crystal	system	method	result
gaseous Bi(OH)	name: hydroxobismuth	ωB97X-D3(BJ)	internuclear separation R(Bi–O) 2.068 Å
gaseous Bi(OMe)3	-	PBE0-D3(BJ)	interatomic distance between the central bismuth atom and the oxygen atom of the ligand 2.053 Å; intrinsic atomic orbital (IAO) charge of the central Bi atom 1.48 e; Bader charge of the central Bi atom 1.81 e
gaseous Bi(OH)2⁻	singlet, anion of: dihydroxobismuth	ωB97X-D3(BJ)	r(Bi-O) (center to ligand) 2.150 Å; O–Bi–O interatomic angle 96 degrees